Simulation summary

| formula | case | theory | remark | result |
|---|---|---|---|---|
| freestanding Hf0.5Zr0.5O2 membrane with (001) faces and 6 cation layers, derived from the polar oIII polymorph (Pca2_1) | spontaneous polarization along c, Hf and Zr on alternating atomic planes, positive surface decorated with F⁻ and negative surface with H⁺, each at 1 per 26 Å² | r2SCAN+rVV10 | not checked against measurements | average bond length of 2-fold coordinated F at the positive polar surface 2.28 angstrom; mean Bader partial charge on fluorine atoms bridging 2 cations at the face toward which the polarization points -0.78 e; average bond length of 2-fold coordinated O at the positive polar surface 1.98 angstrom; mean Bader partial charge on oxygen atoms bridging 2 cations at the face toward which the polarization points -1.27 e; average bond length of 4-fold coordinated O at the positive polar surface 2.19 angstrom; mean Bader partial charge on oxygen atoms bridging 4 cations at the face toward which the polarization points -1.35 e |
| freestanding ZrO2 membrane with (111) faces and 3 cation layers, derived from the polar oIII polymorph (Pca2_1) | spontaneous polarization along c, positive termination gains 1 F⁻ and negative termination has 1 O swapped for F, both per 46 Å² | r2SCAN+rVV10 | not checked against measurements | average bond length of 2-fold coordinated F at the negative polar surface 2.19 angstrom; mean net atomic charge from Bader analysis for fluorine bonded to 2 cations on the face at the negative end of the polarisation -0.79 e; average bond length of 2-fold coordinated O at the negative polar surface 2.00 angstrom; mean net atomic charge from Bader analysis for oxygen bonded to 2 cations on the face at the negative end of the polarisation -1.27 e; average bond length of 3-fold coordinated O at the negative polar surface 2.16 angstrom; mean net atomic charge from Bader analysis for oxygen bonded to 3 cations on the face at the negative end of the polarisation -1.33 e |